full-Heusler ScPd2Sn; r2SCAN; bulk elastic modulus: 137 GPa
perovskite YVO3 (space group Pnma); r2SCAN+rVV10; bulk elastic modulus: 204 GPa
BiCoO(PO4) (space group P2_1/c); r2SCAN+U; bulk elastic modulus: 89 GPa
C6H8N4S (space group P2_1/c); r2SCAN+rVV10; bulk elastic modulus: 13 GPa
Mo2IrB2 (space group Pnnm); PBEsol; bulk elastic modulus: 332 GPa
SrLaO2(O2) (space group Amm2); r2SCAN+rVV10; bulk elastic modulus: 53 GPa
BaSr3Sn4O12 (space group Pm); r2SCAN; bulk elastic modulus: 160 GPa
Sr3P2 (space group C2/m); r2SCAN+rVV10; bulk elastic modulus: 37 GPa
BaZnOSe (space group Cmcm); r2SCAN; bulk elastic modulus: 59 GPa
Y3AlC3 (space group Pmma); r2SCAN+D4; bulk elastic modulus: 89 GPa
silicon-III; r2SCAN; bulk elastic modulus: 92 GPa; vs expt.: bulk modulus 117 GPa (Si-III (bc8), pressure derivative fixed at 5, compression)
RbCdGeAs2 (space group P-1); r2SCAN+rVV10; bulk elastic modulus: 29 GPa
Co2Si (space group Pnma); r2SCAN; bulk elastic modulus: 237 GPa
Sc15VC8 (space group P3m1); r2SCAN; bulk elastic modulus: 83 GPa
Ag2GeSeS2 (space group Cmc2_1); PBEsol; bulk elastic modulus: 61 GPa
LaTiN2 (space group Pmmn); r2SCAN; bulk elastic modulus: 170 GPa